Calculated properties

We ran isotropic Eliashberg theory in r2SCAN on Ti<sub>2</sub>N<sub>2</sub>F in I4/mmm and found that its isotropic Eliashberg T<sub>c</sub> (r2SCAN) is 6.8 K.